Calculated properties

formula & theory & remark & result \\
\hline
perovskite KTaO3(110)/orthorhombic perovskite LaCrO3(100) & r²SCAN+rVV10 & - & interfacial work of separation 3.32 J/m²; minimum interfacial distance 1.96 Å; interface dipole barrier -1.08 eV \\
Pt$_2$Sn$_3$ on AlGaN$_2$ (000$\bar{1}$) & r2SCAN & - & specific interfacial energy 1.82 J/m² \\
ScGa$_3$ on Si (110) & r²SCAN with HSE06 band edges & this method failed its lab check & electron barrier height 0.36 eV; hole barrier height 0.75 eV \\
cubic LuRh$_2$ (111)/MgCu2-type HfMo$_2$ (111) & r²SCAN+rVV10 & - & interfacial work of separation 5.81 J/m²; minimum interfacial distance 2.55 Å; Φ(LuRh$_2$) − Φ(HfMo$_2$) 1.51 eV \\
orthorhombic YGe (010)/hexagonal ZnS (10$\bar{1}$0) [4H polytype] & r²SCAN+rVV10 & this method failed a lab check: work of separation & interfacial work of separation 1.55 J/m² \\
NiTe$_2$/1L-GeS junction & r²SCAN+rVV10 & - & work of separation without relaxation 0.360 J/m²; interfacial spacing 3.185 Å; WF of the contact 4.653 eV; vacuum-level shift ΔE$_{vac}$ upon sheet adsorption -0.084 eV \\
cubic YPd$_3$ (110)/orthorhombic LaLuO$_3$ (100) & r²SCAN+rVV10 & this method failed a lab check: work of separation & interfacial work of separation 2.22 J/m² \\
IrO$_2$ (100) covered by Al$_3$Sc (111) & r²SCAN+rVV10 & the interface didn't stay intact; this method failed its lab check & interfacial work of separation 5.61 J/m²; work of adhesion (lesser of the work of separation and twice the metal surface energy) 3.00 J/m²; wetting angle 0 degrees \\
Nb$_3$Sb on AlN (0001) & r²SCAN with HSE06 band edges & this method failed its lab check & electron barrier height 2.42 eV; hole barrier height 3.19 eV \\
largely disordered BeTi on a-ZrO$_2$, with 7 interfacial O atoms per nm² & r2SCAN & a learned potential made the glass & metal work function after separation from the dielectric 4.052 eV \\
MgAu on 6H-SiC (000$\bar{1}$) & r2SCAN & - & specific interfacial energy 2.04 J/m² \\
P43212 Y2Ge2O7(001) on Fm-3m PbSe(100) & r²SCAN+rVV10 & - & minimum interfacial distance 2.29 Å \\